[ωB97X-D3(BJ)] the product complex of the gas-phase ligand exchange In(C2H5)2(CH3) + Zn(C2H5)2 → In(C2H5)3 + Zn(C2H5)(CH3), singlet: r_In–C (bond cleaved in the reaction) = 2.75 Å, bond order (Mayer) of the In–C bond broken on going from reactants to products = 0.12, r_Zn–C (bond cleaved in the reaction) = 3.08 Å, bond order (Mayer) of the Zn–C bond broken on going from reactants to products = 0.05, In-C bond distance (bond that forms during the reaction) = 2.18 Å, MBO of the In–C bond that forms in the reaction = 0.96